Calculated properties

Compound  System  Theory  Remark  Result
amorphous In-Ga-Zn-O (In:Ga:Zn = 5:1:6)  O atom (bonded to 2 In and 2 Zn at 1.92 to 2.40 Å), pristine, quenched model 7  r²SCAN with semicore states  such values missed their lab check; a learned potential made the glass  C_Q(¹⁷O) 4.71 MHz
amorphous In-Ga-Zn-O (In:Ga:Zn = 1:3:6)  O atom (bonded to 2 Ga and 1 Zn; 3.31 Å from the defect) at interstitial H (charge -1; as H on metal; nearest metals Zn at 1.6 Å, Zn at 1.7 Å, Zn at 2.8 Å, Zn at 2.8 Å and Ga at 2.9 Å)  r²SCAN  such values missed their lab check; a learned potential made the glass; usually not the lowest form at this charge; includes a lasting rearrangement of the glass; the sign means little, as η is near 1  C_Q(¹⁷O) 4.42 MHz; quadrupolar asymmetry parameter ηQ 0.96
amorphous ternary oxide containing gallium and zinc in a mole ratio of 1 to 1  O atom (bonded to 2 Ga and 2 Zn; 3.55 Å from the defect) at interstitial H (charge -1; as a hydroxyl; nearest metals Zn at 2.6 Å, Ga at 2.6 Å, Zn at 2.7 Å, Zn at 2.8 Å and Ga at 2.9 Å)  LAK on r²SCAN geometries  such values missed their lab check; a learned potential made the glass; metals trap two of the electrons; the sign means little, as η is near 1  C_Q(¹⁷O) -2.41 MHz
amorphous ternary oxide containing indium and zinc in a mole ratio of 1 to 2  O atom (bonded to 2 In and 2 Zn; 2.96 Å from the defect) at an O vacancy holding two H (charge +2; as one H on metal and a hydroxyl; the missing O was bonded to 2 In and 2 Zn; nearest metals In at 2.1 Å, Zn at 2.1 Å, Zn at 2.4 Å, In at 2.8 Å and Zn at 3.0 Å)  LAK on r²SCAN geometries  such values missed their lab check; a learned potential made the glass  C_Q(¹⁷O) 0.75 MHz